First-principles data

| Compound | Method | Remark | Energy penalty for substitutional occupancy by Mn relative to its most stable state there [eV] | Energy of the Mn–vacancy complex on Cu sites above the most stable Mn configuration there [eV] | Mn interstitial(cy) energy relative to the Mn ground-state configuration there [eV] |
|---|---|---|---|---|---|
| Mn diffusion along the Σ27 (115)[1-10] symmetric tilt grain boundary in fcc Cu | RPBE | the same calculation in r2SCAN missed its lab check | 0.00 | 0.76 | 1.33 |